Computed values

## Ca-Tl compound CaTl₃ (space group Pm-3m)
PBEsol + Boltzmann transport with electron-phonon scattering results
remark: the same calculation in r2SCAN missed its lab check
phonon contribution to the electrical resistivity at 295 K: 14.9 μΩ cm
electron mean free path λ at 295 K, from the ρλ product and the phonon-limited resistivity: 6.39 nm

## B2 HfOs
RPBE + Boltzmann transport with electron-phonon scattering results
remark: the same calculation in r2SCAN missed its lab check
phonon contribution to the electrical resistivity at 295 K: 4.27 μΩ cm
electron mean free path λ at 295 K, from the ρλ product and the phonon-limited resistivity: 63.8 nm

## PtPb (space group P63/mmc)
RPBE + Boltzmann transport with electron-phonon scattering results
remark: the same calculation in r2SCAN missed its lab check
electrical resistivity due to phonon scattering at 295 K, current along a: 18.0 μΩ cm
phonon-limited electrical resistivity along c at 295 K: 34.3 μΩ cm
295 K lattice-scattering resistivity ρ_ph (harmonic mean over the three principal axes): 21.4 μΩ cm
electron mean free path λ at 295 K, from the ρλ product and the phonon-limited resistivity: 4.94 nm

## hcp Sr
PBEsol + Boltzmann transport with electron-phonon scattering results
remark: may not be converged
electrical resistivity due to phonon scattering at 295 K, current along a: 27.2 μΩ cm
phonon-limited electrical resistivity along c at 295 K: 27.3 μΩ cm
295 K lattice-scattering resistivity ρ_ph (harmonic mean over the three principal axes): 27.2 μΩ cm
electron mean free path λ at 295 K, from the ρλ product and the phonon-limited resistivity: 13.0 nm

## TaB (space group Cmcm), axes c < a < b
r²SCAN + Boltzmann transport with electron-phonon scattering results
remark: this method missed its lab check
electrical resistivity due to phonon scattering at 295 K, current along a: 11.6 μΩ cm
electrical resistivity due to phonon scattering at 295 K, current along b: 8.05 μΩ cm
phonon-limited electrical resistivity along c at 295 K: 7.72 μΩ cm
295 K lattice-scattering resistivity ρ_ph (harmonic mean over the three principal axes): 8.82 μΩ cm
electron mean free path λ at 295 K, from the ρλ product and the phonon-limited resistivity: 16.5 nm

## tetragonal YC2 (space group I4/mmm)
r²SCAN + Boltzmann transport with electron-phonon scattering results
remark: this method missed its lab check
electrical resistivity due to phonon scattering at 295 K, current along a: 18.1 μΩ cm
phonon-limited electrical resistivity along c at 295 K: 9.74 μΩ cm
295 K lattice-scattering resistivity ρ_ph (harmonic mean over the three principal axes): 14.1 μΩ cm
electron mean free path λ at 295 K, from the ρλ product and the phonon-limited resistivity: 7.41 nm

## breithauptite (NiSb)
r²SCAN+SOC + Boltzmann transport results
remark: the same calculation in r2SCAN missed its lab check
electrical resistivity due to phonon scattering at 295 K, current along a: 8.00 μΩ cm
phonon-limited electrical resistivity along c at 295 K: 10.3 μΩ cm
average electrical resistivity over crystal directions at 295 K, phonon scattering only: 8.65 μΩ cm

## B19 AuCd (space group Pmma), short axis b, intermediate axis a, long axis c
r²SCAN + Boltzmann transport with electron-phonon scattering results
remark: this method missed its lab check
electrical resistivity due to phonon scattering at 295 K, current along a: 6.84 μΩ cm
electrical resistivity due to phonon scattering at 295 K, current along b: 8.28 μΩ cm
phonon-limited electrical resistivity along c at 295 K: 8.13 μΩ cm
295 K lattice-scattering resistivity ρ_ph (harmonic mean over the three principal axes): 7.69 μΩ cm
electron mean free path λ at 295 K, from the ρλ product and the phonon-limited resistivity: 12.1 nm

## hcp Cd
r²SCAN + Boltzmann transport with electron-phonon scattering results
remark: the phonons aren't converged
electrical resistivity due to phonon scattering at 295 K, current along a: 11.6 μΩ cm
phonon-limited electrical resistivity along c at 295 K: 19.8 μΩ cm
295 K lattice-scattering resistivity ρ_ph (harmonic mean over the three principal axes): 13.5 μΩ cm
electron mean free path λ at 295 K, from the ρλ product and the phonon-limited resistivity: 9.18 nm

## hexagonal close-packed Pb
PBEsol + Boltzmann transport with electron-phonon scattering results
remark: the phonons aren't converged
electrical resistivity due to phonon scattering at 295 K, current along a: 15.3 μΩ cm
phonon-limited electrical resistivity along c at 295 K: 13.1 μΩ cm
295 K lattice-scattering resistivity ρ_ph (harmonic mean over the three principal axes): 14.5 μΩ cm
electron mean free path λ at 295 K, from the ρλ product and the phonon-limited resistivity: 5.71 nm

## lithium copper germanide LiCu₂Ge (space group Fm-3m)
r²SCAN + Boltzmann transport with electron-phonon scattering results
remark: this method missed its lab check
phonon contribution to the electrical resistivity at 295 K: 7.07 μΩ cm
electron mean free path λ at 295 K, from the ρλ product and the phonon-limited resistivity: 13.2 nm

## WC-type MoP
r²SCAN + Boltzmann transport results
remark: this method missed its lab check
electrical resistivity due to phonon scattering at 295 K, current along a: 12.2 μΩ cm
phonon-limited electrical resistivity along c at 295 K: 8.99 μΩ cm
average electrical resistivity over crystal directions at 295 K, phonon scattering only: 10.9 μΩ cm

## Rh-Hg compound RhHg₂ (space group P4/mmm)
RPBE + Boltzmann transport with electron-phonon scattering results
remark: the same calculation in r2SCAN missed its lab check
electrical resistivity due to phonon scattering at 295 K, current along a: 4.91 μΩ cm
phonon-limited electrical resistivity along c at 295 K: 8.60 μΩ cm
295 K lattice-scattering resistivity ρ_ph (harmonic mean over the three principal axes): 5.73 μΩ cm
electron mean free path λ at 295 K, from the ρλ product and the phonon-limited resistivity: 28.4 nm

## VRh3 (space group Pm-3m)
RPBE + Boltzmann transport results
remark: the same calculation in r2SCAN missed its lab check
phonon contribution to the electrical resistivity at 295 K: 12.0 μΩ cm
phonon contribution to the electrical resistivity at 373 K: 15.4 μΩ cm
phonon contribution to the electrical resistivity at 673 K: 28.4 μΩ cm

## YAu (space group Cmcm), axes a < c < b
r²SCAN + Boltzmann transport with electron-phonon scattering results
remark: this method missed its lab check
electrical resistivity due to phonon scattering at 295 K, current along a: 24.5 μΩ cm
electrical resistivity due to phonon scattering at 295 K, current along b: 38.5 μΩ cm
phonon-limited electrical resistivity along c at 295 K: 29.3 μΩ cm
295 K lattice-scattering resistivity ρ_ph (harmonic mean over the three principal axes): 29.7 μΩ cm
electron mean free path λ at 295 K, from the ρλ product and the phonon-limited resistivity: 5.25 nm

## D011 Al₃Ni
r²SCAN + Boltzmann transport results
remark: this method missed its lab check
electrical resistivity due to phonon scattering at 295 K, current along a: 14.4 μΩ cm
electrical resistivity due to phonon scattering at 295 K, current along b: 12.1 μΩ cm
phonon-limited electrical resistivity along c at 295 K: 14.7 μΩ cm
average electrical resistivity over crystal directions at 295 K, phonon scattering only: 13.6 μΩ cm

## AuCu3-type YIn3 (space group Pm-3m)
PBEsol + Boltzmann transport with electron-phonon scattering results
remark: the same calculation in r2SCAN missed its lab check
phonon contribution to the electrical resistivity at 295 K: 12.6 μΩ cm
electron mean free path λ at 295 K, from the ρλ product and the phonon-limited resistivity: 8.76 nm

## cubic Al₃Zr
PBEsol + Boltzmann transport results
remark: the same calculation in r2SCAN missed its lab check
phonon contribution to the electrical resistivity at 295 K: 9.11 μΩ cm
phonon contribution to the electrical resistivity at 373 K: 12.0 μΩ cm
phonon contribution to the electrical resistivity at 673 K: 22.8 μΩ cm

## Heusler Ni₂ZnGe
RPBE + Boltzmann transport results
remark: the same calculation in r2SCAN missed its lab check; the mean free path is too short for Boltzmann transport to be reliable
phonon contribution to the electrical resistivity at 295 K: 31.2 μΩ cm
phonon contribution to the electrical resistivity at 373 K: 39.4 μΩ cm
phonon contribution to the electrical resistivity at 673 K: 67.5 μΩ cm

## Sr-Ga compound SrGa₂ (space group P6/mmm)
r²SCAN + Boltzmann transport with electron-phonon scattering results
remark: this method missed its lab check
electrical resistivity due to phonon scattering at 295 K, current along a: 21.6 μΩ cm
phonon-limited electrical resistivity along c at 295 K: 52.8 μΩ cm
295 K lattice-scattering resistivity ρ_ph (harmonic mean over the three principal axes): 26.9 μΩ cm
electron mean free path λ at 295 K, from the ρλ product and the phonon-limited resistivity: 7.82 nm

## rhenium nitride Re₃N (space group P-6m2)
PBEsol + Boltzmann transport with electron-phonon scattering results
remark: the same calculation in r2SCAN missed its lab check
electrical resistivity due to phonon scattering at 295 K, current along a: 15.6 μΩ cm
phonon-limited electrical resistivity along c at 295 K: 9.60 μΩ cm
295 K lattice-scattering resistivity ρ_ph (harmonic mean over the three principal axes): 12.9 μΩ cm
electron mean free path λ at 295 K, from the ρλ product and the phonon-limited resistivity: 6.50 nm

## calcium nickel silicide CaNi₂Si (space group P6₃/mmc)
PBEsol + Boltzmann transport results
remark: the same calculation in r2SCAN missed its lab check
electrical resistivity due to phonon scattering at 295 K, current along a: 8.04 μΩ cm
phonon-limited electrical resistivity along c at 295 K: 42.6 μΩ cm
average electrical resistivity over crystal directions at 295 K, phonon scattering only: 11.0 μΩ cm

## Heusler Cu₂TiAl
PBEsol + Boltzmann transport results
remark: the same calculation in r2SCAN missed its lab check
phonon contribution to the electrical resistivity at 295 K: 16.3 μΩ cm
phonon contribution to the electrical resistivity at 373 K: 20.8 μΩ cm
phonon contribution to the electrical resistivity at 673 K: 38.3 μΩ cm

## β-brass (CuZn) (space group Pm-3m)
r²SCAN + Boltzmann transport results
remark: this method missed its lab check
phonon contribution to the electrical resistivity at 295 K: 3.87 μΩ cm
phonon contribution to the electrical resistivity at 373 K: 4.95 μΩ cm
phonon contribution to the electrical resistivity at 673 K: 9.05 μΩ cm

## fluorite-type CoSi2 (space group Fm-3m)
PBEsol + Boltzmann transport results
remark: the same calculation in r2SCAN missed its lab check
phonon contribution to the electrical resistivity at 295 K: 8.92 μΩ cm
phonon contribution to the electrical resistivity at 373 K: 11.9 μΩ cm
phonon contribution to the electrical resistivity at 673 K: 22.8 μΩ cm

## alpha-Ga, axes a < c < b
r²SCAN + Boltzmann transport with electron-phonon scattering results
remark: may not be converged
electrical resistivity due to phonon scattering at 295 K, current along a: 7.21 μΩ cm
electrical resistivity due to phonon scattering at 295 K, current along b: 50.9 μΩ cm
phonon-limited electrical resistivity along c at 295 K: 17.0 μΩ cm
295 K lattice-scattering resistivity ρ_ph (harmonic mean over the three principal axes): 13.8 μΩ cm
electron mean free path λ at 295 K, from the ρλ product and the phonon-limited resistivity: 13.4 nm

## lithium palladium hydride LiPdH (space group P4/mmm)
RPBE + Boltzmann transport with electron-phonon scattering results
remark: the same calculation in r2SCAN missed its lab check; the phonons aren't converged
electrical resistivity due to phonon scattering at 295 K, current along a: 17.3 μΩ cm
phonon-limited electrical resistivity along c at 295 K: 10.4 μΩ cm
295 K lattice-scattering resistivity ρ_ph (harmonic mean over the three principal axes): 14.2 μΩ cm
electron mean free path λ at 295 K, from the ρλ product and the phonon-limited resistivity: 10.9 nm

## fcc YH₂
r²SCAN + Boltzmann transport with electron-phonon scattering results
remark: this method missed its lab check
phonon contribution to the electrical resistivity at 295 K: 15.9 μΩ cm
electron mean free path λ at 295 K, from the ρλ product and the phonon-limited resistivity: 9.46 nm

## AuCu3-type LuPd₃
PBEsol + Boltzmann transport with electron-phonon scattering results
remark: the same calculation in r2SCAN missed its lab check
phonon contribution to the electrical resistivity at 295 K: 10.3 μΩ cm
electron mean free path λ at 295 K, from the ρλ product and the phonon-limited resistivity: 11.7 nm

## C15 CuBe₂
PBEsol + Boltzmann transport results
remark: the same calculation in r2SCAN missed its lab check
phonon contribution to the electrical resistivity at 295 K: 5.04 μΩ cm
phonon contribution to the electrical resistivity at 373 K: 7.06 μΩ cm
phonon contribution to the electrical resistivity at 673 K: 14.6 μΩ cm

## rock-salt HfN (space group Fm-3m)
r²SCAN + Boltzmann transport with electron-phonon scattering results
remark: this method missed its lab check
phonon contribution to the electrical resistivity at 295 K: 15.3 μΩ cm
electron mean free path λ at 295 K, from the ρλ product and the phonon-limited resistivity: 4.29 nm

## CrB-type HfAl, axes a < c < b
r²SCAN + Boltzmann transport with electron-phonon scattering results
remark: this method missed its lab check
electrical resistivity due to phonon scattering at 295 K, current along a: 14.8 μΩ cm
electrical resistivity due to phonon scattering at 295 K, current along b: 40.9 μΩ cm
phonon-limited electrical resistivity along c at 295 K: 34.9 μΩ cm
295 K lattice-scattering resistivity ρ_ph (harmonic mean over the three principal axes): 24.8 μΩ cm
electron mean free path λ at 295 K, from the ρλ product and the phonon-limited resistivity: 5.24 nm